{"compound": "hexagonal FeSb", "space_group": "#194", "system": "(11-20) face, thickness t = 4.0 Å", "method": "PBE", "surface energy γ [J/m2]": 0.87}